DFT results

LAK on r²SCAN geometries predicts that an In atom (bonded to 6 O; 3.91 Å from the defect) (the higher in coupling of 2 such) at an O vacancy holding one H (charge -1; as H on metal; the missing O was bonded to 2 In and 2 Zn; nearest metals In at 2.0 Å, Zn at 2.0 Å, In at 2.5 Å, Zn at 2.8 Å and Ga at 3.6 Å) in InGaZnO4 with an amorphous structure (remark: such values missed their lab check, which had only other elements; a learned potential made the glass; it may ionize in a larger cell; metals trap two of the electrons, and in HSE06 such forms are almost never as stable as charge +1) has a ¹¹⁵In nuclear quadrupole coupling constant (C_Q) of 307 MHz.